Simulation summary

monoclinic Ag₂CO₃, pressure: 4 GPa
functional: r²SCAN
shear modulus (VRH average): 21.46 GPa
isotropic Young's modulus in the Voigt–Reuss–Hill (VRH) scheme: 59.85 GPa
ν_VRH: 0.394
speed of sound (longitudinal, polycrystalline): 4.342 km s⁻¹
transverse sound velocity vt of the polycrystalline aggregate: 1.815 km s⁻¹